DFT results

HSE06 on r²SCAN geometries gives an O atom (bonded to 4 In at 2.10 to 2.24 Å) in a-InZnO (In:Zn = 5:1) (defect-free quenched configuration #7) (remark: such values missed their lab check; a learned potential made the glass) a ¹⁷O quadrupolar coupling constant C_Q of -2.09 MHz.

RPBE ΔSCF on r²SCAN+rVV10 geometries gives an F atom (bonded to 3 Pd of the surface; one of 2 alike) of reacted F2 (split into 2 × F (on Pd)) on clean Pd(111) (adsorbed at an areal density of 0.95/nm²) (remark: its lab check passed, but had no case like this; other products may be lower) an EB(F 1s) (EF = 0, calibrated to one experimental line) of 682.04 eV.

r²SCAN-D4//ωB97X-D3(BJ) gives gaseous V(NtBu)Br3 (name: tribromo(tert-butylimido)vanadium) (remark: not checked against measurements; the double hybrid and the other functionals disagree) a vertical IE of 9.18 eV, a VEA of 2.02 eV, an adiabatic electron affinity (AEA) of 2.57 eV and a vertical detachment energy (VDE) of the anion of 2.90 eV.

HSE06-D3(BJ)//r²SCAN+rVV10 with a ωB97M-V cluster correction predicts that the etch step (*O)3Si(NH2) + HF(g) + H2O(g) → (*O)3SiF + H2O(g) + NH3(g) (HF replacing NH2, with H2O as the proton's relay) on (101) surface of α-cristobalite SiO2 with a single-silanol density of 4.9 nm⁻² (A_cell = 1.63 nm²) (remark: r2SCAN+rVV10 missed its lab check on barriers; a higher saddle may lie on the way; a proton is already shared or passed in the adsorbed state; other bonds change too) has an E_act (adsorbed reactants → TS) of 0.81 eV.

PBE0-D3(BJ)/SMD//B3LYP-D4 with no outer waters and a literature proton hydration energy gives the ionization equilibrium [Bi(C2H5O7P2)(H2O)4] + H2O ⇌ H⁺ + [Bi(C2H5O7P2)(OH)(H2O)4]⁻ in water (ligand, in any protonation state: 1-hydroxyethane-1,1-diphosphonate) (remark: the same calculation in ωB97M-V/SMD missed its lab check; the method's mean absolute error on like measurements is 4.1 log units) a negative base-10 logarithm of the acid dissociation constant at 25 °C of 6.4.

r²SCAN predicts that an N vacancy near the Si3N4/Al0.25Ga0.75N interface, polar faces of Al0.25Ga0.75N (5.0 Å into a-Si3N4 from interface 1, where Si3N4 meets the metal-polar (0001) face of Al0.25Ga0.75N, site with 3 bonds to Si) (remark: one site in one model; includes a wider rearrangement of the stack; the same calculation in HSE06 missed its lab check) has a +1/0 CTL relative to the Al0.25Ga0.75N VBM of 2.04 eV and a 0/-1 CTL relative to the Al0.25Ga0.75N VBM of 2.77 eV.

r²SCAN predicts that Sr-substituted polar orthorhombic Hf0.5Zr0.5O2 with Sr on 6.25% of cation sites and 3.12% of the O sites vacant to compensate it ((001) film, in-plane biaxial strain +2%, a single quasi-random Hf15Zr15Sr2O62 configuration) (remark: not checked against measurements) has a lattice constant a of 5.396 Å, a b of 5.159 Å and a lattice constant c of 5.072 Å.

HSE06 ΔSCF on r²SCAN+rVV10 geometries predicts that a C atom (bonded to H, O and 2 C; one of 4 alike) of intact adsorbed Hf(OiPr)4 on amorphous Al2O3 surface at a coverage of 7.2 OH per nm² (adsorbed at an areal density of 0.45/nm²) (remark: its lab check passed, but had no case like this; one small patch, and a learned potential made the glass; the surface is metastable, as it has a lower form) has an EB(C 1s) (adsorbate-free surface E_vac = 0, calibrated to one experimental line) of 291.03 eV.

r²SCAN+rVV10//rev-vdW-DF2 predicts that the reaction Rh(hfac)(CO)2* → Rh(CO)2* + hfac* on Rh(111) precovered with 5.7 NH per nm² (1.57 nm² cell, hfac: hexafluoroacetylacetonate) (remark: the same calculation in rev-vdW-DF2 missed its lab check on clean surfaces' barriers; the barrier may be too high, as the path starts above the reactants' lowest state; the slab's lower magnetic state isn't used) has a transition-state energy relative to the adsorbed reactant of 2.39 eV, a transition-state level on the energy profile, with the gas-phase reactant as zero of -0.96 eV and an ETS(covered) − ETS(clean), both relative to the gas phase of 2.40 eV.

LAK on r²SCAN geometries gives an O atom (bonded to 3 Ga; 3.09 Å from the defect) at an O vacancy with one H 2.1 Å away (charge -1; as H on metal; the missing O was bonded to 2 In, 1 Ga and 1 Zn; the metals nearest to the vacant site are In at 1.3 Å, In at 2.1 Å, Ga at 2.3 Å, Zn at 2.7 Å and Ga at 3.4 Å) in non-crystalline InGaZnO4 formed by cooling at 3 kelvin per picosecond (remark: such values missed their lab check; a learned potential made the glass; metals trap two of the electrons, and in HSE06 such forms are almost never as stable as charge +1) a ¹⁷O quadrupolar coupling constant C_Q of 3.46 MHz.

r²SCAN gives an O atom (bonded to 2 Ga and 1 Zn; 3.33 Å from the defect) at an O vacancy (charge 0; the missing O was bonded to 2 Ga and 1 Zn; nearest metals Ga at 1.5 Å, Zn at 1.8 Å, In at 2.5 Å, Ga at 3.0 Å and Zn at 3.2 Å) in amorphous In-Ga-Zn-O (In:Ga:Zn = 2:3:1) (remark: not checked against measurements; a learned potential made the glass; with the core hole its sign may differ) a ΔEB(O 1s, initial state) with respect to the pristine-film O average of 0.24 eV and a defect-induced initial-state shift in the O 1s binding energy of the same atom of 0.39 eV.

r²SCAN+rVV10 gives the etch step (*Si)SiI3 + I2(g) → *SiI + SiI4(g) (I2 breaking the last Si-Si back bond; once the site has reacted with 2 HI) on Si(111), with one H on each top Si atom (1.15 nm² cell) a change in zero-point energy upon adsorption, before reaction of 0.01 eV.